Calculated properties

Calculations on the (100) surface plane of ordered In0.2Ga0.2Al0.6P (space group Imm2) (5.9 Å thick film) with r²SCAN yield a CBM depth below vacuum of 4.96 eV. Calculations on Zn2Cd3MgTe6 (space group Cm) with r2SCANh yield a calculated band gap E_g of 1.95 eV. Calculations on a (11-20) slab of sodium titanium disulfide (thickness t ≈ 10 Å) with GGA-PBEsol yield a work function Φ of 3.63 eV. Calculations on an As_Bi center in BiIn2Pt9 (space group P4/mmm) (1 of 4 replaced) with GGA-PBEsol yield a density of states N(E) averaged over approximately E_F ± 0.4 eV of 0.504 states/eV per atom. With N12-SX, we obtain for the (100) surface plane of GaCu2AsSe4 (space group I-42m) (5.7 Å thick film) a calculated band gap E_g of 0.53 eV. Calculations on the (100) surface plane of NiSr2H5 (space group I4mm) (7.8 Å thick film) with r²SCAN yield a slab thickness between the outermost nuclei of 7.160 Å and a shortest interatomic distance of 1.559 Å. With HSE, we obtain for CsPS3 (space group Immm) a mean atomic volume of 33.0 Å³ per atom. Calculations on the (101) surface of ZrCo2Ni4 (space group I4/mmm) (7.3 Å film) with GGA-PBEsol yield a surface energy per unit area of 2.61 J/m2. With HSE, we obtain for a neutral Sn vacancy (site 3 of 3) in Sn5HgSe6 (space group C2/m) (36-atom cell, from the pure elements) (remark: doubtful: it includes the strain energy of another functional's geometry) a formation energy E_f of 0.35 eV. With MACE-MPA-0 (machine-learned potential), we obtain for AgZnPd10 (space group C2/m) a v_t (polycrystal) of 1.997 km s⁻¹ and an elastic-constant Debye temperature T_D of 268.1 K. With r²SCAN, we obtain for Sc2NiPtSe7 (space group Imma) a mean atomic volume of 21.4 Å³ per atom. Calculations on Ru2MoTi3 (space group P4/mmm) with GGA-PBEsol yield a formation energy of -0.53 eV/atom.